Compound; Space group; Case; Method; Computed largest spacing between adjacent energy levels near the Fermi level [eV]; Computed energy gap between occupied and unoccupied states [eV]
WMo₃Se₆Te₂; Cm; neutral Te_Se (site 6 of 6), 24-atom cell; r2SCAN+SOC; 0.864; 0.864